Computed values

- Zr4N3 in #2, P(N) (site 1 of 2), substituted fraction x = 1/12: r2SCAN lattice constant a 3.303 Å, lattice constant b 5.652 Å, lattice constant c 5.728 Å, mean distance from the doped site to its 6 nearest neighbours 2.460 Å, change in volume per atom 3.868 %